Y3Mg3RhCuAg (P-6) | r2SCAN meta-GGA | mean atomic volume: 21.9 Å^3/atom